DFT (PBEsol) gives a thin film exposing the (010) face of Ge1 Pt1 Zr2 (thickness ≈ 8 Å, indices referred to the ordered cell, Au substituted for the outermost Pt) a work function of 3.88 eV. hybrid DFT (HSE06) gives a K substitutional on Sr in Al1 Ba1 Sr1 Zn1 (space group R3m) (site fraction 1/7) an energy of substitution of 0.75 eV. DFT (PBEsol) predicts that the (100) surface of AmOCl (space group P4/nmm) (5.9 Å film) (remark: doubtful) has a density of states within about 0.2 eV of the Fermi energy of 1.385 states/eV per atom and a spin polarization near the Fermi level of 100 %. GW (G0W0@r²SCAN) predicts that monoclinic gallium oxide has a theoretical maximum bandgap in the neighbourhood of the Fermi energy of 4.566 eV and a theoretical energy gap between occupied and unoccupied states of 4.566 eV. As measured, Ga2O3 (C2/m) has a band gap of 4.9 eV (bulk). DFT-LDA gives a Ge substitutional on Bi in Al1 Bi1 O3 (space group P4mm) (site fraction 1/8) a M_tot per cell of 1 μ_B and a largest on-site spin moment of 0.455 μ_B. optB86b-vdW predicts that O substituting for N (next to 6 Ta) in Ta2NbCN2 (space group P3m1) (1 in 8) has a density of states within about 0.4 eV of the Fermi energy of 0.359 states/eV per atom. EAM (force field) gives Al2 Mo1 W5 (space group P-4m2) a C44 of 96.92 GPa, an isotropic Poisson ratio (VRH) of 0.317, a speed of sound (longitudinal, polycrystalline) of 5.790 km s⁻¹, a transverse elastic wave velocity in the polycrystal of 2.999 km s⁻¹ and a θD^el of 390.7 K. PBEsol+DMFT predicts that Bi2 Fe1 O6 Sn1 (space group P21/c) has a theoretical electronic band gap of 2.42 eV.